Simulation summary

We ran PBE on HfIr (F4̄3m, #216) and found that its mass density is 11.64 g/cc, its E_coh is 6.64 eV per atom and its density of states at the Fermi level is 1.20 per eV per atom.